formula, symmetry, case, theory, remark, result
NbCoAl, I4mm, "Hf incorporated on the Nb sublattice, 1/9 substitution", DFT-r2SCAN, -, a-axis lattice constant 2.910 angstrom; c lattice constant 10.16 angstrom; average bond length at the dopant site (14 nearest neighbors) 2.898 angstrom; relative variation of the volume per atom 0.872 %
Ta2Pd, Fmmm, "neutral vacant Ta site, cell size N_atoms = 27", DFT-HSE06, -, density of states N(E) averaged over approximately EF ± 0.4 eV 0.607 states/eV per atom
Ba2RuInO6, Fm-3m, "Cd substituting for In, 1 in 4", r2SCAN+rVV10, not the ground state, substitutional energy 2.34 eV
Ca2Zn3Al, Cm, -, optB86b-vdW, doubtful: it includes the strain energy of another functional's geometry, enthalpy of formation -0.34 eV per atom
(100)-oriented RbNa2H3 surface, Immm, slab thickness = 7.6 Å, SOGGA, -, ionization potential (IP) 3.83 eV
WMo2S5Te, Cm, "sheet, 2 layers", r2SCAN+D3(BJ), -, average electron effective mass 0.50 m_e
Ca2Zn4AlSn3, C222, -, DFT-PBEsol, doubtful: it relaxed to a cell whose proportions differ from the given one's by over 8%, bulk modulus B 59 GPa
Ti3Nb2Al2C3, R-3m, "neutral antisite Ti on the Al sublattice, cell size N_atoms = 40", r2SCAN+SOC, -, density of states N(E) averaged over approximately EF ± 0.4 eV 0.401 states/eV per atom
(010)-oriented CuP4 surface, P21/c, slab thickness = 7.3 Å, WC, -, density of states N(E) averaged over approximately EF ± 0.2 eV 0.328 states/eV per atom
Pd2Ni, C2/m, "Co substituting for Pd (12-fold site), 1 in 24", DFT-r2SCAN, -, substitutional energy 0.14 eV
CoPd5, Cmmm, -, DFT-PBEsol, -, a-axis lattice constant 3.811 angstrom; unit-cell edge length b 11.49 angstrom; c lattice constant 3.842 angstrom; D_calc 11.67 g/cc; mean nearest-neighbour (NN) spacing 2.670 angstrom; min. internuclear distance 2.665 angstrom
cubic Laves phase TiCr2, -, "Mn incorporated on the Cr sublattice, 1/16 substitution", AM05, -, density of states N(E) averaged over approximately EF ± 0.4 eV 0.667 states/eV per atom
MoMnFeAl, P4mm, -, vdW-DF-cx, -, density of states N(E) averaged over approximately EF ± 0.4 eV 0.625 states/eV per atom
pyrite-type magnesium peroxide, -, "Pt incorporated on the Mg sublattice, 6.25% Pt substitution", DFT-PBEsol, doubtful: the cell's symmetry or starting geometry may have kept it from a lower structure, net spin magnetization integrated over the cell 2 μ_B; maximum site-projected spin moment 1.144 μ_B
B3N2P, C222, "neutral vacant N site (site 3 of 3), cell size N_atoms = 24", r2SCAN+D4, -, calculated largest Eg near the Fermi energy 0.373 eV; calculated highest occupied to lowest unoccupied eigenvalue gap 0.000 eV
Mg11AuZn2Ga2, P1, dopants far apart, DFT (LDA), -, density of states N(E) averaged over approximately EF ± 0.4 eV 0.376 states/eV per atom